We ran EAM (force field) on Ta6Ag3Au (space group Amm2) (remark: doubtful: it relaxed to a cell whose proportions differ from the given one's by over 8%) and found that its bulk modulus B0 is 144 GPa.